DFT results

[r2SCAN] cubic LiRhZnSb (F-43m): formation energy = -0.44 eV per atom
[r2SCAN] EuZr2NbN4 (R-3m): formation energy = -1.63 eV per atom
[HSEsol] tetragonal MgAl₂Se₄ (I-4): formation energy = -1.13 eV per atom
[PBE] rhombohedral Ta₅ReRu₂Os₂ (R-3m), NSP calculation: formation energy = -0.30 eV per atom
[r²SCAN+U] monoclinic La₂MnCrO₆ (C2/m): formation energy = -3.08 eV per atom
[r2SCAN] tetragonal Mn₆B₂H (I4/mcm): formation energy = -0.12 eV per atom
[BEEF-vdW] Fe2CrO3F3 (P-1): formation energy = -1.93 eV per atom
[PBE] 15R-ZnS: formation energy = -0.82 eV per atom; vs experiment: ZnS (sphalerite, F-43m): formation enthalpy = -205.98 kJ/mol (298.15 K)
[r²SCAN+rVV10] TcBr4 (P2/m): formation energy = -0.52 eV per atom
[r²SCAN+rVV10] tetragonal CaRu₂As₂ (I4/mmm): formation energy = -0.73 eV per atom
[r2SCAN] hexagonal TiNbSi (P-62m): formation energy = -0.72 eV per atom
[r²SCAN+D4] rhombohedral Li₂AuCl₃ (R-3m): formation energy = -1.50 eV per atom